Simulation summary

[HSE06+D3(BJ)] PtS3TeTi (space group P3m1): wavenumber of the lowest-lying optical phonon at the Brillouin zone centre (negative if imaginary) = 43.71 cm-1
[PET-MAD-S 1.6 (machine-learned potential)] C3NbVW (space group I4mm), under uniaxial strain of +1% in the [100] direction: wavenumber of the lowest-lying optical phonon at the Brillouin zone centre (negative if imaginary) = 58.05 cm-1
[DFT (PBEsol)] Hf2Ta3NbN6 (space group P-6m2): wavenumber of the lowest-lying optical phonon at the Brillouin zone centre (negative if imaginary) = 63.07 cm-1, phonon contribution to the basal-plane electrical resistivity at 300 K = 29.16 μΩ cm, 300 K lattice-scattering resistivity along c = 31.85 μΩ cm, electron-phonon coupling strength λ = 0.331, electron mean free path λ (300 K) = 7.378 nm
[DFT (PBEsol)] ClI2Rb3 (space group P-3m1): wavenumber of the lowest-lying optical phonon at the Brillouin zone centre (negative if imaginary) = 39.39 cm-1, orientationally averaged electronic relative permittivity ε_r,∞ = 2.753, directionally averaged long-wavelength refractive index = 1.659, birefringence (n_e − n_o) = -0.007
[DFT (r2SCAN)] Ag6F8Sr (space group R-3), under uniaxial strain of +1.5% in the [1-100] direction: wavenumber of the lowest-lying optical phonon at the Brillouin zone centre (negative if imaginary) = 29.19 cm-1
[DFT (PBEsol)] HfMoN3Zr (space group P6_3mc): wavenumber of the lowest-lying optical phonon at the Brillouin zone centre (negative if imaginary) = 46.06 cm-1
[MACE-MPA-0 (machine-learned potential)] TiAl3-type Ni3Ta: wavenumber of the lowest-lying optical phonon at the Brillouin zone centre (negative if imaginary) = 149.2 cm-1
[DFT (PBEsol)] HfPtZn2 (space group Fm-3m): wavenumber of the lowest-lying optical phonon at the Brillouin zone centre (negative if imaginary) = 84.27 cm-1